Calculated properties

dissociative (e,2e) ionization of gas-phase Fe(CO)2(NO)2 to CO⁺ and neutral Fe(CO)(NO)2 by PBE0-D3(BJ)//ωB97X-D3(BJ) (remark: not checked against measurements) -> thermochemical threshold energy at 0 K 15.10 eV
amorphous indium gallium oxide with an atomic In:Ga ratio of 1:2, O atom (bonded to 3 Ga at 1.83 to 1.95 Å), defect-free, quenched sample 2 by LAK on r2SCAN geometries (remark: such values missed their lab check; a learned potential made the glass) -> quadrupole coupling C_Q of ¹⁷O 5.78 MHz
gaseous OsBr2⁺, sextet, cation of: osmium dibromide by ωB97X-D3(BJ) -> Os-Br distance (center to ligand) 2.316 Å, Br-Os-Br angle 148 degrees
amorphous WO3 with 4.1 OH per nm² (a model of tungsten's native oxide), reaction RuO4 → RuO4 (which only trades O with the surface, and is left with no bond to it), 1.46 nm² cell, gas at 10 Pa by transition-state theory on ωB97M-V//r2SCAN+rVV10 (remark: r2SCAN+rVV10 missed its lab check on sticking probabilities; its electronic state is in doubt; one patch of a glass that a learned potential made; the saddle covers only part of the step; the saddle may be that of another motion) -> Arrhenius activation energy of the reaction from the adsorbed state (250 °C) 1.44 eV, log10 of the rate constant of the reaction from the adsorbed state in s⁻¹ (250 °C) -2.3, log10 of the forward rate per site in s⁻¹, ignoring the reverse reaction (250 °C) -8.6